Crystal	System	Theory	Shortest bond from adsorbate N to surface Si [Å]	Largest change in Si-N bond length on adsorption [Å]	Largest change in C-N bond length on adsorption [Å]	Largest change in Si-C bond length on adsorption [Å]
SiMe3(NMe2) adsorbed on bare CoSi2(111), ending in a Si-Co-Si trilayer	associative (non-dissociative) adsorption at 0.91 nm⁻²	r2SCAN+rVV10	2.07	0.128	0.045	-0.029